DFT results

orthorhombic CdSc₂N in Cmcm / r2SCAN, at 300 K with vibrations / equilibrium volume at 300 K (r2SCAN + phonons): 16.72 Å³/atom